DFT results

- PdHf2Ge2 (I4/mmm, tetragonal), element: Ge: a learned potential, harmonic, on a structure that the potential relaxed and DFT didn't lowest optical phonon at Γ (negative if imaginary) by a learned potential 71 cm⁻¹, highest phonon at Γ without the LO shift by a learned potential 265 cm⁻¹, lowest phonon among the waves that double the cell (negative if imaginary) by a learned potential 19 cm⁻¹, most imaginary phonon (negative, or 0 if there is none) by a learned potential 0 cm⁻¹, top of the phonon spectrum by a learned potential 302 cm⁻¹, mean phonon frequency by a learned potential 131 cm⁻¹